Simulation summary

## CuBiSeTe, neutral antisite selenium on the tellurium sublattice (Se_Te) in a sheet, 32-atom cell
PBEsol results
E_vac − E_CBM: 4.80 eV

## (010)-oriented Ag2CdSiSeTe3 surface in Cm, no. 8, 17.5 Å film
HISS+SOC results
E_vac − E_CBM: 4.22 eV